Na4H4Cl5F3 (space group #8) was studied in PBEsol, where its ΔH_f equals -1.60 eV atom⁻¹. Within HSE06, intermetallic Sc2HfGa (space group #123) (remark: doubtful) is found to have an average band velocity magnitude at E_F of 3.680 10⁵ m/s.